Simulation summary

Compound  Symmetry  Case  Theory  Remark  Highest optical phonon frequency at Γ [cm-1]
Al2Co2Ti  I4/mmm  under an applied pressure of 4 GPa  MACE-MPA-0 (machine-learned potential)  doubtful: it relaxed to a cell whose proportions differ from the given one's by over 8%; without LO-TO splitting  337
Al3B2As5  R3m  +2.4% (10-10) biaxial strain, out-of-plane dimension fixed  PET-OMat-S (machine-learned potential)  without LO-TO splitting  624
ordered BaS0.2Se0.8  Immm  uniaxially strained by +2.4% along [010]  DFT (r2SCAN)  without LO-TO splitting  197
L12 Ni3Sn  Pm-3m  -0.8% uniaxial strain along [001]  HISS  without LO-TO splitting  267
Rb2GeClBr3  Immm  -  DFT (PBEsol)  without LO-TO splitting  126
CsTaOI3Br  P1  -  SevenNet-l3i5+D3(BJ) (machine-learned potential)  without LO-TO splitting  457
Ag5MgSr  I-4m2  uniaxially strained by +1.5% along [001]  DFT (PBEsol)  without LO-TO splitting  257
Ta2WO8  Cm  +2.25% biaxial strain in the (001) plane  SevenNet-0 (machine-learned potential)  without LO-TO splitting  780